DFT results

[HSE06 ΔSCF on r2SCAN+rVV10 geometries] Al₂O₃ (amorphous, 7.2 surface F per nm²), surface Al atom (bonded to F and 4 O; 2.0 Å below the surface's top heavy atom) (remark: its lab check passed, but had no case like this; one small patch, and a learned potential made the glass; the surface is metastable, as it has a lower form; its calibration, in a metal, may not carry over): core-level Al 2p3/2 binding energy (from the vacuum level, calibrated to one measured line) = 82.10 eV
[RPBE ΔSCF on r2SCAN+rVV10 geometries] bare NiAl (110) substrate, surface Al atom (bonded to 6 Ni and 2 Al, and to N of the adsorbate; 0.4 Å above the adsorbate-free surface's top heavy atom; one of 2 alike) beside intact adsorbed Ti(NMe2)4, adsorption density 1.08 nm⁻² (remark: its lab check passed, but had no case like this; its calibration, in a metal, may not carry over): core-level Al 2p3/2 binding energy (from the Fermi level, calibrated to one measured line) = 72.66 eV